compound; case; functional; remark; result
the aqueous oxidation of the Ge-Ge bond of Ge(GeH3)3-GeH3 (a cluster model of germanium) by H2O2 with NH3; 3 further explicit waters, etchant at 1 mol/L, its parts already together, one-step oxidation; r²SCAN-D4/SMD//B3LYP-D4; "this method missed its lab check; ωB97M-V's barriers for Ge and SiGe are far above those from measured etch rates"; "largest free energy barrier at 25 °C measured from the reactants or any preceding minimum 91.9 kJ/mol; log10 of the Eyring rate constant per bond (s⁻¹) at 25 °C and 1 M preassociated etchant -3.3"
the aqueous cleavage of the W-O bond of WO2(OH)-OWO2OH (a cluster model of WO3) by F⁻; 3 further explicit waters, etchant at 1 mol/L, an alternative to the lowest path found, a path on which the metal first binds the new group; PBE0-D3(BJ)/SMD//B3LYP-D4; "this method missed its lab check; the metal has fewer neighbors than in many solids, so may react far more easily than its film; the metal may hold too few waters; ωB97M-V's barriers on metals are below measured ones; forms with a further bridge, which can be much lower, were left out"; largest free energy barrier at 25 °C measured from the reactants or any preceding minimum 51.9 kJ/mol
aqueous cleavage of the Si-N bond of Si(NHSiH3)2(OH)-NHSiH3 (a cluster model of silicon nitride) by the HO2⁻ anion with its O-O bond intact; explicit solvation by 3 further H2O, 1 mol dm⁻³ etchant, by an associative mechanism; PBE0-D3(BJ)/SMD//B3LYP-D4; "this method missed its lab check; ωB97M-V's Si-N barriers are far below those from measured etch rates"; "largest free energy barrier at 25 °C measured from the reactants or any preceding minimum 58.0 kJ/mol; log₁₀(k_TST/s⁻¹) per bond (25 °C, [etchant] = 1 M) 2.6"
aqueous GeH2(OH)-SeGeH3 + HCl reaction (Ge–Se cleavage, GeSe cluster model); +3 explicit H2O, [preassociated etchant] = 1 M, direct path, no adduct, not the lowest found; ωB97M-V/C-PCM//B3LYP-D4; "this method missed its lab check; the vibrations don't confirm a saddle"; largest free energy barrier at 25 °C measured from the reactants or any preceding minimum 67.4 kJ/mol
the aqueous cleavage of the Si-H bond of Si(OSiH3)2(SiH3)-H (a cluster model of silicon's native oxide) by HF with H3O⁺; 3 further explicit waters, etchant at 1 mol/L, its parts already together, associative path; ωB97M-V/SMD//B3LYP-D4; this method missed its lab check; "largest free energy barrier at 25 °C measured from the reactants or any preceding minimum 83.4 kJ/mol; log10 of the Eyring rate constant per bond (s⁻¹) at 25 °C and 1 M preassociated etchant -1.8"
the aqueous cleavage of the Si-Ge bond of SiF3-Ge(SiH3)3 (a cluster model of SiGe) by OH⁻; 3 further explicit waters, etchant at 1 mol/L, an alternative to the lowest path found, associative path; PBE0-D3(BJ)/SMD//B3LYP-D4; "this method missed its lab check; rough, as a constrained structure stands in for a saddle; ωB97M-V's barriers for Ge and SiGe are far above those from measured etch rates"; largest free energy barrier at 25 °C measured from the reactants or any preceding minimum 45.6 kJ/mol
Si-H bond scission in Si(OH)3-H by HF2⁻ with NH4⁺ in water; reactants plus 3 explicit H2O, preformed etchant complex conc. 1 M, associative mechanism; ωB97M-V/C-PCM//B3LYP-D4; this method missed its lab check; "largest free energy barrier at 25 °C measured from the reactants or any preceding minimum 60.9 kJ/mol; log10 of the Eyring rate constant per bond (s⁻¹) at 25 °C and 1 M preassociated etchant 2.1"
the aqueous cleavage of the Zr-O bond of Zr(OH)3-OZr(OH)3 (a cluster model of ZrO2) by OH⁻; 1 further explicit water, etchant at 1 mol/L, hydrolysis; PBE0-D3(BJ)/SMD//B3LYP-D4; "this method missed its lab check; the metal has fewer neighbors than in many solids, so may react far more easily than its film; the metal may hold too few waters; with so few waters the barrier may be far off; ωB97M-V's barriers on metals are below measured ones; forms with a further bridge, which can be much lower, were left out"; "largest free energy barrier at 25 °C measured from the reactants or any preceding minimum 49.8 kJ/mol; log₁₀(k_TST/s⁻¹) per bond (25 °C, [etchant] = 1 M) 4.1"
the aqueous cleavage of the Si-O bond of Si(OSiH3)F2-OSiH3 (a cluster model of SiO2) by HF2⁻; no further explicit waters, etchant at 1 mol/L, an alternative to the lowest path found, associative path; ωB97M-V/C-PCM//B3LYP-D4; "this method missed its lab check; rough, as a constrained structure stands in for a saddle; with so few waters the barrier may be far off"; largest free energy barrier at 25 °C measured from the reactants or any preceding minimum 71.4 kJ/mol
OH⁻-mediated In–P bond scission in the InP model cluster In(OH)2(H2O)-PH2 in water; 1 further explicit water, etchant at 1 mol/L, hydrolysis; LC-ωPBE-D3(BJ)/SMD//B3LYP-D4; "this method missed its lab check; the metal has fewer neighbors than in many solids, so may react far more easily than its film; the metal may hold too few waters; with so few waters the barrier may be far off; ωB97M-V's barriers on metals are below measured ones"; "largest free energy barrier at 25 °C measured from the reactants or any preceding minimum 108.6 kJ/mol; log₁₀(k_TST/s⁻¹) per bond (25 °C, [etchant] = 1 M) -6.2"
aqueous cleavage of the Si-H bond of SiH(NH2)2-H (a cluster model of hydrogen-rich nitride or polysilazane) by water; associative route in pure H₂O, 3 explicit waters in addition to the reactants; LC-ωPBE-D3(BJ)/SMD//B3LYP-D4; "this method missed its lab check; another path, with a much lower barrier, may be taken instead"; "largest free energy barrier at 25 °C measured from the reactants or any preceding minimum 69.9 kJ/mol; log10 of the per-bond transition state theory rate in s⁻¹ at 25 °C in pure H2O 0.5"
Si–O bond cleavage in Si(OH)2F-OSi(OH)3 (a cluster model of SiO2) by H3PO4 together with H3O⁺ in aqueous solution; reactants plus 3 explicit H2O, preformed etchant complex conc. 1 M, associative mechanism, alt. to lowest path found; ωB97M-V/C-PCM//B3LYP-D4; this method missed its lab check; largest free energy barrier at 25 °C measured from the reactants or any preceding minimum 74.4 kJ/mol
oxidation of the Si–Si bond in the silicon cluster model SiH(SiH3)F-SiH3 by HO2⁻ in aqueous solution; 3 additional explicit water molecules, 1 M etchant, stepwise oxidation, alternative to the lowest pathway found; ωB97M-V/C-PCM//B3LYP-D4; "this method missed its lab check; rough, as a constrained structure stands in for a saddle"; largest free energy barrier at 25 °C measured from the reactants or any preceding minimum 35.7 kJ/mol
the aqueous oxidation of the Ge-Si bond of GeH3-SiH3 (a cluster model of SiGe) by ClO⁻; 3 further explicit waters, etchant at 1 mol/L, an alternative to the lowest path found, multistep oxidation; r²SCAN-D4/SMD//B3LYP-D4; "this method missed its lab check; the vibrations don't confirm a saddle; only the oxidant's O transfer was searched, and its Cl transfer may be much faster; ωB97M-V's barriers for Ge and SiGe are far above those from measured etch rates"; largest free energy barrier at 25 °C measured from the reactants or any preceding minimum 40.6 kJ/mol
B–O bond breaking by H2PO4⁻(aq) in the B(OH)F-OSi(OH)3 cluster model of borosilicate glass; explicit solvation by 3 further H2O, 1 mol dm⁻³ etchant, by an associative mechanism; ωB97M-V/C-PCM//B3LYP-D4; this method missed its lab check; "largest free energy barrier at 25 °C measured from the reactants or any preceding minimum 44.9 kJ/mol; log₁₀(k_TST/s⁻¹) per bond (25 °C, [etchant] = 1 M) 4.9"
H2F3⁻ pathway for Si–O cleavage of the SiO_xN_y model cluster Si(NH2)2(OH)-OSiH3 in water; explicit solvation by 3 further H2O, 1 mol dm⁻³ etchant, by an associative mechanism; r²SCAN-D4/SMD//B3LYP-D4; "this method missed its lab check; probably overstates the barrier, as another protonated group would leave first"; "largest free energy barrier at 25 °C measured from the reactants or any preceding minimum 88.1 kJ/mol; log₁₀(k_TST/s⁻¹) per bond (25 °C, [etchant] = 1 M) -2.6"